First-principles data

MoCaKCl6 (P-31c) by r2SCAN+U+rVV10 shifted to the HSE06 gap → direct absorption edge (α = 1 μm⁻¹) 4.21 eV, calculated absorption onset relative to the band gap 0.38 eV, direct absorption edge (α = 10 μm⁻¹) 5.47 eV, coefficient of direct absorption for 589 nm light 0.00 per μm, limiting efficiency of a 0.5-micrometre-thick solar cell based on the direct absorption spectrum 0.0 %
C8H17N3O4S2 (P21) by r2SCAN+rVV10 shifted to the HSE06 gap → direct absorption edge (α = 1 μm⁻¹) 6.26 eV, calculated absorption onset relative to the band gap 0.00 eV, direct absorption edge (α = 10 μm⁻¹) 6.28 eV, coefficient of direct absorption for 589 nm light 0.00 per μm, limiting efficiency of a 0.5-micrometre-thick solar cell based on the direct absorption spectrum 0.0 %
Li2CrO4·2H2O (P212121) by r2SCAN shifted to the HSE06 gap → direct absorption edge (α = 1 μm⁻¹) 4.53 eV, calculated absorption onset relative to the band gap 0.00 eV, direct absorption edge (α = 10 μm⁻¹) 4.60 eV, coefficient of direct absorption for 589 nm light 0.00 per μm, limiting efficiency of a 0.5-micrometre-thick solar cell based on the direct absorption spectrum 0.0 %
CoMoTeO6 (P21212) by r2SCAN+U+rVV10 shifted to the HSE06 gap → direct absorption edge (α = 1 μm⁻¹) 3.73 eV, calculated absorption onset relative to the band gap 0.25 eV, direct absorption edge (α = 10 μm⁻¹) 4.00 eV, coefficient of direct absorption for 589 nm light 0.00 per μm, limiting efficiency of a 0.5-micrometre-thick solar cell based on the direct absorption spectrum 0.4 %